Computed values

compound & system & functional & remark & Gibbs free energy change from the isolated reactants to the second transition state (hydrogen transfer) at 25 °C [kJ/mol] \\
\hline
In–O bond cleavage in In(OH)$_{2}$(H$_{2}$O)-OIn(OH)$_{2}$(H$_{2}$O) (a cluster model of In$_{2}$O$_{3}$) by H$_{3}$PO$_{4}$ in aqueous solution & pathway with the entering group first bound to the metal, at 1 M etchant with 3 more explicit waters & ωB97M-V/SMD//B3LYP-D4 & this method missed its lab check; in ωB97M-V/SMD it lies below a neighboring minimum, so is no barrier from that side; includes the metal's uptake of water; the metal may hold too few waters; forms with a further bridge, which can be much lower, were left out & -84.4 \\